Computed values

Task: estimate the DFT-LDA result for rhombohedral Zn5S4Se [R3m].
Answer: theoretical lowest direct bandgap 1.441 eV